Q: What does PBEsol give for BaMn2P2O [P4/mmm]?
A: The mass per unit volume is 5.611 g cm⁻³, the mean nearest-neighbour (NN) spacing is 2.312 angstrom, the a-axis length is 3.967 angstrom, the unit-cell parameter c is 6.116 angstrom and the ⟨d_NN⟩ (P site, 4-fold coordination) is 2.431 angstrom.

Q: What does LDA give for In5N3P2 [R-3m] (remark: doubtful)?
A: The electronic density of states near the Fermi level (within about 0.2 eV) is 0.236 states/eV per atom.